Within r2SCAN, the Sb_{As} defect (site 3 of 3) in tetragonal Ni3PdSr2As4 in P-4m2 (with 12.5% antimony) is found to have a near-Fermi-level density of states (DOS, window half-width ≈ 0.4 eV) of 0.568 states/eV per atom.

Pb substituting for Hf in HfZr3N4 in P-6m2 (1 in 4) was studied in vdW-DF-cx, where its near-Fermi-level density of states (DOS, window half-width ≈ 0.4 eV) equals 0.280 states/eV per atom.

Within PBEsol, a neutral Cu interstitial in TiCu3S4 in P-43m (32-atom cell) is found to have a near-Fermi-level density of states (DOS, window half-width ≈ 0.4 eV) of 0.648 states/eV per atom.

HfPd5Al in P4/mmm was studied in r2SCAN+rVV10 (remark: doubtful), where its near-Fermi-level density of states (DOS, window half-width ≈ 0.4 eV) equals 0.184 states/eV per atom.

Within PBEsol, the Ba_{La} defect in trigonal Pt2LaB in P3212 (on 1 of 9 sublattice sites) is found to have a near-Fermi-level density of states (DOS, window half-width ≈ 0.4 eV) of 0.324 states/eV per atom.

Within r2SCAN, the neutral V_{Zn} defect in cubic Zn4PdSc in F-43m (24 atoms/cell) (remark: doubtful) is found to have a near-Fermi-level density of states (DOS, window half-width ≈ 0.4 eV) of 0.551 states/eV per atom.

Within r2SCAN, orthorhombic Bi4Hf4CdMg3 in Amm2 is found to have a near-Fermi-level density of states (DOS, window half-width ≈ 0.4 eV) of 0.432 states/eV per atom and a ΔE_mix vs. I4/mmm MgHfBi and I4/mmm CdHfBi of 2.410 meV atom⁻¹.

Within PBEsol, a neutral U-on-Pd antisite in UPdSb2 in P4/nmm (32-atom cell) is found to have a near-Fermi-level density of states (DOS, window half-width ≈ 0.4 eV) of 1.755 states/eV per atom, a spin polarization around the Fermi energy of -4.14 %, a net spin magnetization integrated over the cell of 4.384 Bohr magnetons and a maximum spin magnetic moment on a single atom of 2.242 Bohr magnetons.